DFT results

Task: estimate the r²SCAN result for monoclinic Cr₂MnAg₂Se₆ (space group C2/m, monoclinic).
Answer: distance to the next valence band of its spin 0.07 eV

Task: estimate the r²SCAN result for Rb3NpF8 (space group I4/mmm).
Answer: distance to the next valence band of its spin 0.00 eV and distance to the valence top of the other spin 1.68 eV

Task: estimate the r2SCAN+U result for monoclinic GaNiNa₂O₄ (space group P2/m, monoclinic).
Answer: distance to the next valence band of its spin 0.43 eV and distance to the valence top of the other spin 0.42 eV

Q: What does r2SCAN+U+rVV10 give for monoclinic MnPbNaBr₅ (space group C2/c, monoclinic)?
A: The distance to the next valence band of its spin is 0.19 eV.

Q: What does r²SCAN give for triclinic HgAcH₂F₈ (space group P-1, triclinic)?
A: The distance to the next valence band of its spin is 0.06 eV.

Task: estimate the r2SCAN+U result for orthorhombic U₂O(PO₄)₂ (diuranium oxide phosphate) (space group Cmce, orthorhombic).
Answer: distance to the next valence band of its spin 0.00 eV

Task: estimate the r2SCAN+rVV10 result for Na2TlPuBr6 (space group R3).
Answer: distance to the next valence band of its spin 0.17 eV and distance to the valence top of the other spin 1.09 eV

Q: What does r²SCAN give for monoclinic Au₂YO₄ (space group C2/c, monoclinic)?
A: The distance to the next valence band of its spin is 0.00 eV.

Q: What does r2SCAN+U give for triclinic FeSb₄O₁₂ (space group P1, triclinic)?
A: The distance to the next valence band of its spin is 0.02 eV.

Q: What does r²SCAN give for GdFeON (space group Pca21)?
A: The distance to the next valence band of its spin is 0.01 eV.

Q: What does r2SCAN+U give for tetragonal CrAcSrO₄ (space group I4mm, tetragonal)?
A: The distance to the next valence band of its spin is 0.25 eV.

Task: estimate the r2SCAN+U result for monoclinic ScCoSr₂O₅ (space group P2₁, monoclinic).
Answer: distance to the next valence band of its spin 0.00 eV